{"compound": "AuIrSe2", "space_group": "R-3m", "method": "PET-OMat-S (machine-learned potential)", "C44 [GPa]": 14.40, "isotropic Poisson ratio (VRH)": 0.360, "polycrystalline longitudinal elastic wave velocity v_l [km s⁻¹]": 3.629, "shear sound speed (polycrystalline) [km s⁻¹]": 1.695, "elastic Debye temperature θ_D [K]": 199.8}
{"compound": "CaTiIrIn intermetallic", "space_group": "F-43m", "method": "GGA-PBEsol", "K_0 [GPa]": 124}
{"compound": "ordered LaHf0.5Zr0.5NO2", "space_group": "C2", "method": "r²SCAN", "volume [A^3/atom]": 14.0}
{"compound": "Ta3Ir", "space_group": "Pm-3n", "method": "GGA-PBEsol", "heat of formation [eV atom⁻¹]": -0.47}
{"compound": "SrSnO3 (strontium stannate)", "space_group": "C2/m", "method": "r²SCAN", "ρ [g/cm3]": 5.601, "average nearest-neighbor distance [Å]": 2.076, "unit-cell edge length a [Å]": 13.57, "length of lattice vector b [Å]": 3.332, "lattice constant c [Å]": 7.075, "β angle of the conventional unit cell [°]": 109.5, "lab value": "SrSnO3 (orthorhombic, Pnma): density = 6.56 g/cm³ (powder, X-ray density)"}
{"compound": "TiPdCuAu intermetallic", "space_group": "I-4m2", "method": "LDA", "magnetic moment per atom [μ_B/atom]": 0.08}
{"compound": "MnIr3 intermetallic", "space_group": "P2/m", "method": "optB88-vdW", "D(E) averaged from about 0.4 eV below to about 0.4 eV above E_F [states/eV per atom]": 1.081, "largest local spin magnetic moment μ_spin [μB]": 2.819}
{"compound": "CdHgZnTe3 (cadmium mercury zinc telluride)", "space_group": "Imm2", "method": "Stillinger-Weber (force field)", "remark": "without LO-TO splitting", "top zone-centre optical mode [cm-1]": 258}
{"compound": "ordered Na0.5Li0.5CaSb0.25As0.25P0.5", "space_group": "Pm", "method": "HSEsol", "calculated band-gap energy [eV]": 1.93}
{"compound": "SrBi2ZrO6", "space_group": "R3", "method": "r2SCAN+D3(BJ)-ATM", "remark": "without LO-TO splitting", "top zone-centre optical mode [cm-1]": 622}
{"compound": "HgMgSe2", "space_group": "P3m1", "method": "GGA-PBEsol", "remark": "without LO-TO splitting", "top zone-centre optical mode [cm-1]": 289}
{"compound": "Al6N5As", "space_group": "P31m", "method": "SevenNet-0+D3(BJ) (machine-learned potential)", "remark": "without LO-TO splitting", "top zone-centre optical mode [cm-1]": 672}
{"compound": "C2H3AgClN", "space_group": "P21/m", "system": "at 1.5 GPa", "method": "rVV10", "volume [A^3/atom]": 12.5}
{"compound": "ordered YSc0.5In0.5N2", "space_group": "P4mm", "method": "GGA-PBEsol", "remark": "without LO-TO splitting", "top zone-centre optical mode [cm-1]": 606}
{"compound": "V4GaPb intermetallic", "space_group": "P4/mmm", "method": "SCAN", "D(E) averaged from about 0.2 eV below to about 0.2 eV above E_F [states/eV per atom]": 0.568}
{"compound": "AgZnAsO4", "space_group": "I-4", "method": "TASK", "effective mass of electrons [m0]": 0.40}